Simulation summary

| formula | case | theory | remark | result |
|---|---|---|---|---|
| hydroxylated α-cristobalite SiO₂(101) (4.9 OH/nm², single silanols) | etch step (*O)3SiF + HCl(g) + H2O(g) → (*O)2SiClF + *OH + H2O(g) (HCl breaking the Si-O back bond, with H2O as the proton's relay), cell area 1.63 nm² | HSE06-D3(BJ)//r2SCAN+rVV10 with a ωB97M-V cluster correction | not checked against measurements; a proton is already shared or passed in the adsorbed state | ΔE_ads of the co-adsorbed reactant pair (negative if favorable) -1.27 eV |
| H-terminated Ge(100)-(2×1) (one H per dimer atom) | etch step (*Ge)2Ge(OH)2 + H2O(g) + NH3(g) → (*Ge)Ge(OH)3 + *GeH + NH3(g) (H2O breaking the Ge-Ge back bond, with NH3 as the proton's relay; once the site has reacted with 1 H2O), cell area 1.28 nm² | r2SCAN+rVV10 | not checked against measurements | ΔE_ads of the co-adsorbed reactant pair (negative if favorable) -1.04 eV; energy of reaction for infinitely separated reactants and products 0.22 eV; final-state energy relative to the separated reactants (products still adsorbed) -0.31 eV; desorption energy of the gas-phase product 0.53 eV |
| β-Si₃N₄(10-10) with a mixed termination of 4.5 NH₂ nm⁻² and 4.5 NH nm⁻² | etch step (*N)3Si(OH) + H2O(g) + H2O(g) → (*N)2Si(OH)2 + *NH + H2O(g) (H2O breaking the Si-N back bond, with a second H2O as the proton's relay), cell area 1.32 nm² | HSE06-D3(BJ)//r2SCAN+rVV10 with a ωB97M-V cluster correction | not checked against measurements | ΔE_ads of the co-adsorbed reactant pair (negative if favorable) -1.23 eV; energy of reaction for infinitely separated reactants and products 0.31 eV; final-state energy relative to the separated reactants (products still adsorbed) 0.00 eV |